First-principles data

At the r²SCAN level, the (022̄1) surface plane of bismuth orthoborate (BiBO₃) (R3̄) shows a surface energy of 0.24 J/m². At the r2SCAN+rVV10 level, the (101) surface plane of carbon subsulfide (C₃S₂) (Cmce) shows a surface energy of 0.12 J/m².